Formula, Case, Method, Remark, Result
A-La2O3, "(Zr_{La}–H_{i}) defect complex, charge -2, atom: O with 1 Zr at 2.13 Å and 4 La at 2.73 to 2.75 Å, 2.1 Å from the defect", HSE06 ΔSCF on r2SCAN geometries, such values missed their lab check, ΔEB(O 1s) relative to the same site in the perfect lattice 0.29 eV; O 1s core-level binding energy shift relative to the average over O sites in the perfect crystal 0.02 eV
conversion of Rh(acac)3* to co-adsorbed Rh(CH3C(O)CHC(CH2)O)(acac)2* and H* on Rh(211) covered beforehand with 10.1 H per nm², "1.78 nm² cell, acac: acetylacetonate", RPBE//rev-vdW-DF2, -, difference in gas-referenced transition-state energy between the covered and clean surfaces (covered − clean) 0.39 eV